Computed values

Calculations on Li2Se3Sn in No. 9 with r2SCAN+rVV10 yield a maximum acousto-optic figure of merit M_2 for longitudinal waves of 39.80 10⁻¹⁵ s³/kg, a maximum Brillouin figure of merit n⁷p²/(ρv) of 474 10⁻⁹ m² s/kg, a pressure derivative of the average refractive index (dn/dP) of 22.93 10⁻³ per GPa and a highest photoelastic stress coefficient of 23.6 per TPa.